DFT results

bare Ru(0001) vs. methylated amorphous SiO2 standing in for SiOCH, σ(Si-CH3) = 2.8 nm⁻², σ(OH) = 1.4 nm⁻², initial uptake of bis(ethylcyclopentadienyl)ruthenium after the inhibitor acetylacetone (enol) (100 Pa; a layer with a one-molecule gap in each cell wherever it stays), precursor partial pressure 10 Pa / transition-state theory on rev-vdW-DF2//r2SCAN+rVV10 (no better than guessing on published processes) (remark: this method missed its lab check on sticking probabilities; first steps on ideal surfaces, not a film's selectivity; one patch of a glass that a learned potential made; the slab may have a lower form; this approach missed its lab check on selectivity; uptake on Ru(0001) may be too high; uptake on SiOCH may be too high) / log10 of the uptake rate on Ru(0001) over that on SiOCH (250 °C): 15.6 / log10 of the uptake rate on Ru(0001) over that on SiOCH (350 °C): 12.4